(0001) cleavage through a layer of substitutional Cd on Co sites in Co (space group P6_3/mmc) (Cd coverage 4.78 atoms nm⁻² or 1 per 4 primitive 1×1 cells, no net cell charge, cleavage through a 1.98 Å interlayer gap, Cd on the relaxed free surface after separation) was studied in DFT (PBEsol), where its Bader charge of Cd equals 0.13 e, its shortest Cd-Co distance equals 2.628 Å, its height of Cd above the outermost host atom equals 0.93 Å and its magnetic moment of Cd equals 0.07 μB.